rhombohedral PtIn₁₇Se₂₇ (No. 146); r2SCAN+rVV10; formation enthalpy: -0.64 eV/atom
orthorhombic V₃GaC (No. 63), Sb at infinite dilution; DFT (r2SCAN); Sb solution energy E_sol: 0.16 eV; enthalpy of solution of Sb at saturation: 0.80 eV; change in supercell volume due to one Sb atom: 6.3 Å^3
monoclinic NaAlTe₃ (No. 14); r2SCAN+rVV10; average volume per atom: 33.7 A^3/atom
Cu2ZnSiTe2S2 (C2), (100) surface; r2SCAN+rVV10; electron affinity χ from a semilocal functional: 3.48 eV; ionisation energy I at the semilocal level: 4.62 eV
orthorhombic NaNi₅Ge₃ (No. 63), (001) face; RPBE; E_ads(H) from RPBE: -0.56 eV; E_ads(Cl) from RPBE: -1.28 eV; RPBE adsorption energy of H relative to that of Cl: 0.72 eV
orthorhombic Ca₇Ga₃N₂ (No. 65); r2SCAN+rVV10; incompressibility: 51 GPa
hexagonal hafnium diboride; DFT (r2SCAN); theoretical density: 11.21 g/cm³; energy relative to the most stable decomposition products: -271 meV atom⁻¹; cohesive energy per atom: 7.32 eV/atom; Fermi-level density of states: 0.09 per eV per atom; vs expt.: density 11.21 g/cm³, cohesive energy 494 kcal/mol (derived from formation enthalpy at 298 K)
Ba3Lu4O9 (R3); a search for hops corrected in HSE06 (with a learned potential, which alone relaxed some or all structures) (remark: here with no correction for the supercell's size); activation energy for oxygen migration in all three dimensions by the vacancy mechanism, calculated with HSE06: 0.60 eV
triclinic NaTbSi₂O₆ (No. 2); hybrid DFT (HSE06); average volume per atom: 14.2 A^3/atom
tetragonal CdSn₂Te (No. 122); r2SCAN+rVV10; formation enthalpy: 0.12 eV/atom
hexagonal ordered Hf₁.₅Zr₀.₅N (No. 194); DFT (r2SCAN); average volume per atom: 15.4 A^3/atom
BaLaCuSe3 (Pnma); r2SCAN+rVV10; average volume per atom: 27.7 A^3/atom
α-zirconium (No. 194), (101̄3) face; r2SCAN+rVV10; E_vac − EF: 3.61 eV; vs expt.: Zr (P63/mmc): work function 4.05 eV (thermionic)
tetragonal HfTi₂Al₅ (No. 139), (001) face; DFT (r2SCAN); surface energy per unit area: 1.92 J/m^2
monoclinic NaY(PO₄)F (No. 12); DFT (r2SCAN); theoretical density: 3.90 g/cm³; energy relative to the most stable decomposition products: 2 meV atom⁻¹; cohesive energy per atom: 5.81 eV/atom
monoclinic TmYO₂(O₂) (No. 8); DFT (r2SCAN) (remark: 4f moments left out); total magnetic moment per atom: 0.00 μ_B/atom